Computed values

[r2SCAN] amorphous 1:3:2 indium-gallium-zinc oxide, Ga atom (bonded to 4 O; 2.41 Å from the defect) at interstitial H (charge -1; as a hydroxyl; nearest metals Ga at 2.4 Å, Zn at 2.4 Å, In at 2.7 Å, Ga at 3.0 Å and Ga at 3.0 Å) (remark: not checked against measurements; a learned potential made the glass; metals trap two of the electrons, and in HSE06 such forms are almost never as stable as charge +1; without the cell's charged background, about 0.2 eV higher per unit of positive charge; with the core hole its sign may differ): initial-state Ga 1s binding-energy shift (relative to its element's mean in the defect-free film) = 0.32 eV, initial-state Ga 1s binding-energy shift (relative to the same atom without the defect) = 0.12 eV
[r2SCAN] non-crystalline InGaZnO4, Ga atom (bonded to 5 O; to 4 O without the defect; 2.65 Å from the defect) at interstitial H (charge +1; as a hydroxyl; nearest metals Ga at 2.6 Å, In at 2.7 Å, In at 2.7 Å, Ga at 3.0 Å and Zn at 3.4 Å) (remark: not checked against measurements; a learned potential made the glass; includes a lasting rearrangement of the glass; without the cell's charged background, about 0.2 eV higher per unit of positive charge; with the core hole its sign may differ): initial-state Ga 1s binding-energy shift (relative to its element's mean in the defect-free film) = -0.23 eV, initial-state Ga 1s binding-energy shift (relative to the same atom without the defect) = 0.03 eV
[r2SCAN] amorphous Ga2O3, Ga atom (bonded to 4 O; 3.26 Å from the defect) at interstitial H (charge -1; as H on metal; nearest metals Ga at 1.6 Å, Ga at 2.5 Å, Ga at 3.0 Å, Ga at 3.2 Å and Ga at 3.3 Å) (remark: not checked against measurements; a learned potential made the glass; usually not the lowest form at this charge; includes a lasting rearrangement of the glass; without the cell's charged background, about 0.2 eV higher per unit of positive charge; with the core hole its sign may differ): initial-state Ga 1s binding-energy shift (relative to its element's mean in the defect-free film) = 0.45 eV, initial-state Ga 1s binding-energy shift (relative to the same atom without the defect) = 0.02 eV
[r2SCAN] amorphous Ga-Zn-O with Ga:Zn = 1:1, Ga atom (bonded to 4 O; 3.03 Å from the defect) at interstitial H (charge -1; as a hydroxyl; nearest metals Zn at 2.2 Å, Ga at 2.5 Å, Zn at 2.5 Å, Zn at 2.7 Å and Ga at 3.0 Å) (remark: not checked against measurements; a learned potential made the glass; metals trap two of the electrons; without the cell's charged background, about 0.2 eV higher per unit of positive charge; with the core hole its sign may differ): initial-state Ga 1s binding-energy shift (relative to its element's mean in the defect-free film) = -0.09 eV, initial-state Ga 1s binding-energy shift (relative to the same atom without the defect) = -0.21 eV
[r2SCAN] amorphous 2:3:1 indium-gallium-zinc oxide, Ga atom (neighbours O at 1.90, 1.91, 1.92, 1.98, 2.18 and 2.28 Å; nearest metal In at 2.93 Å; 2.86 Å from the defect) at interstitial H (charge +1; as a hydroxyl; nearest metals Ga at 2.4 Å, Ga at 2.5 Å, In at 2.7 Å, Ga at 2.9 Å and Ga at 3.0 Å) (remark: not checked against measurements; a learned potential made the glass; without the cell's charged background, about 0.2 eV higher per unit of positive charge; with the core hole its sign may differ): initial-state Ga 1s binding-energy shift (relative to its element's mean in the defect-free film) = 0.29 eV, initial-state Ga 1s binding-energy shift (relative to the same atom without the defect) = 0.44 eV
[r2SCAN] amorphous 3:2:1 indium-gallium-zinc oxide, Ga atom (bonded to 4 O; 3.56 Å from the defect) at an O vacancy (charge +2; the missing O was bonded to 1 In, 1 Ga and 1 Zn; nearest metals Ga at 2.2 Å, In at 2.5 Å, Zn at 2.6 Å, In at 3.1 Å and Ga at 3.5 Å) (remark: not checked against measurements; a learned potential made the glass; without the cell's charged background, about 0.2 eV higher per unit of positive charge; with the core hole its sign may differ): initial-state Ga 1s binding-energy shift (relative to its element's mean in the defect-free film) = 0.20 eV, initial-state Ga 1s binding-energy shift (relative to the same atom without the defect) = -0.07 eV
[r2SCAN] amorphous Ga-Zn oxide (Ga:Zn = 5:1), Ga atom (bonded to 5 O; to 4 O without the defect; 2.61 Å from the defect) at interstitial H (charge -1; as a hydroxyl; nearest metals Ga at 2.3 Å, Ga at 2.4 Å, Ga at 2.6 Å, Zn at 2.7 Å and Ga at 3.1 Å) (remark: not checked against measurements; a learned potential made the glass; metals trap two of the electrons; without the cell's charged background, about 0.2 eV higher per unit of positive charge; with the core hole its sign may differ): initial-state Ga 1s binding-energy shift (relative to its element's mean in the defect-free film) = 0.00 eV, initial-state Ga 1s binding-energy shift (relative to the same atom without the defect) = -0.25 eV
[r2SCAN] amorphous In-Ga-O with In:Ga = 3:1, Ga atom (bonded to 5 O; 3.33 Å from the defect) at an O vacancy holding one H (charge +1; as H on metal; the missing O was bonded to 3 In; nearest metals In at 2.2 Å, In at 2.5 Å, In at 2.6 Å, In at 2.8 Å and Ga at 3.0 Å) (remark: not checked against measurements; a learned potential made the glass; without the cell's charged background, about 0.2 eV higher per unit of positive charge; with the core hole its sign may differ): initial-state Ga 1s binding-energy shift (relative to its element's mean in the defect-free film) = 0.00 eV, initial-state Ga 1s binding-energy shift (relative to the same atom without the defect) = -0.07 eV
[r2SCAN] amorphous In-Ga oxide (In:Ga = 2:1), Ga atom (with a share of the trapped electrons; neighbours O at 1.90, 1.97 and 1.97 Å; nearest metal In at 3.06 Å; 1.5 Å from the defect) at an O vacancy (charge 0; the missing O was bonded to 2 In and 1 Ga; nearest metals Ga at 1.5 Å, In at 1.9 Å, In at 2.4 Å, In at 3.2 Å and Ga at 3.3 Å) (remark: not checked against measurements; a learned potential made the glass; with the core hole its sign may differ): initial-state Ga 1s binding-energy shift (relative to its element's mean in the defect-free film) = 0.37 eV, initial-state Ga 1s binding-energy shift (relative to the same atom without the defect) = 0.27 eV
[r2SCAN] amorphous In-Ga-O with In:Ga = 1:2, Ga atom (bonded to 4 O; 2.90 Å from the defect) at an O vacancy holding one H (charge +1; as H on metal; the missing O was bonded to 1 In and 2 Ga; nearest metals Ga at 1.9 Å, In at 2.2 Å, Ga at 2.3 Å, Ga at 3.1 Å and Ga at 3.7 Å) (remark: not checked against measurements; a learned potential made the glass; without the cell's charged background, about 0.2 eV higher per unit of positive charge; with the core hole its sign may differ): initial-state Ga 1s binding-energy shift (relative to its element's mean in the defect-free film) = 0.26 eV, initial-state Ga 1s binding-energy shift (relative to the same atom without the defect) = 0.07 eV
[r2SCAN] amorphous Ga-Zn-O with Ga:Zn = 2:1, Ga atom (with a share of the trapped electrons; neighbours O at 1.87, 1.89 and 1.97 Å; nearest metal Ga at 2.43 Å; 3.09 Å from the defect) at interstitial H (charge -1; as a hydroxyl; nearest metals Ga at 2.5 Å, Ga at 2.5 Å, Ga at 2.6 Å, Ga at 3.0 Å and Ga at 3.1 Å) (remark: not checked against measurements; a learned potential made the glass; metals trap two of the electrons; includes a lasting rearrangement of the glass; without the cell's charged background, about 0.2 eV higher per unit of positive charge; with the core hole its sign may differ): initial-state Ga 1s binding-energy shift (relative to its element's mean in the defect-free film) = 0.05 eV, initial-state Ga 1s binding-energy shift (relative to the same atom without the defect) = 0.08 eV
[r2SCAN] amorphous In-Ga-O with In:Ga = 1:1, Ga atom (bonded to 4 O; 2.40 Å from the defect) at interstitial H (charge -1; as a hydroxyl; nearest metals Ga at 2.4 Å, In at 2.5 Å, In at 2.6 Å, Ga at 2.6 Å and Ga at 2.8 Å) (remark: not checked against measurements; a learned potential made the glass; it may ionize in a larger cell; metals trap two of the electrons, and in HSE06 such forms are almost never as stable as charge +1; includes a lasting rearrangement of the glass; without the cell's charged background, about 0.2 eV higher per unit of positive charge; with the core hole its sign may differ): initial-state Ga 1s binding-energy shift (relative to its element's mean in the defect-free film) = -0.02 eV, initial-state Ga 1s binding-energy shift (relative to the same atom without the defect) = 0.08 eV
[r2SCAN] amorphous In-Ga-Zn oxide (In:Ga:Zn = 1:2:1), Ga atom (bonded to 4 O; to 5 O without the defect; 2.26 Å from the defect) at an O vacancy (charge +2; the missing O was bonded to 1 In and 3 Ga; nearest metals In at 2.0 Å, Ga at 2.3 Å, Ga at 2.3 Å, Ga at 2.6 Å and Ga at 3.4 Å) (remark: not checked against measurements; a learned potential made the glass; includes a lasting rearrangement of the glass; without the cell's charged background, about 0.2 eV higher per unit of positive charge; with the core hole its sign may differ): initial-state Ga 1s binding-energy shift (relative to its element's mean in the defect-free film) = 0.21 eV, initial-state Ga 1s binding-energy shift (relative to the same atom without the defect) = 0.04 eV
[r2SCAN] amorphous In-Ga-Zn oxide (In:Ga:Zn = 1:1:2), Ga atom (neighbours O at 1.82, 1.83, 1.85 and 1.85 Å; nearest metal Zn at 2.99 Å), defect-free, quenched sample 8 (remark: not checked against measurements; a learned potential made the glass): initial-state Ga 1s binding-energy shift (relative to its element's mean in the defect-free film) = -0.33 eV
[r2SCAN] amorphous In-Ga-O with In:Ga = 1:5, Ga atom (bonded to 5 O; to 4 O without the defect; 3.16 Å from the defect) at interstitial H (charge -1; as a hydroxyl; nearest metals Ga at 2.2 Å, Ga at 2.4 Å, In at 2.7 Å, In at 3.0 Å and Ga at 3.2 Å) (remark: not checked against measurements; a learned potential made the glass; metals trap two of the electrons, and in HSE06 such forms are almost never as stable as charge +1; includes a lasting rearrangement of the glass; without the cell's charged background, about 0.2 eV higher per unit of positive charge; with the core hole its sign may differ): initial-state Ga 1s binding-energy shift (relative to its element's mean in the defect-free film) = 0.23 eV, initial-state Ga 1s binding-energy shift (relative to the same atom without the defect) = -0.48 eV
[r2SCAN] amorphous In-Ga-Zn oxide (In:Ga:Zn = 3:1:2), Ga atom (bonded to 4 O; 3.14 Å from the defect) at an O vacancy with one H 2.8 Å away (charge -1; as H on metal; the missing O was bonded to 2 In, 1 Ga and 1 Zn; the metals nearest to the vacant site are In at 1.5 Å, In at 2.1 Å, Zn at 2.2 Å, Ga at 2.2 Å and Ga at 3.4 Å) (remark: not checked against measurements; a learned potential made the glass; metals trap two of the electrons, and in HSE06 such forms are almost never as stable as charge +1; without the cell's charged background, about 0.2 eV higher per unit of positive charge; with the core hole its sign may differ): initial-state Ga 1s binding-energy shift (relative to its element's mean in the defect-free film) = -0.25 eV, initial-state Ga 1s binding-energy shift (relative to the same atom without the defect) = 0.09 eV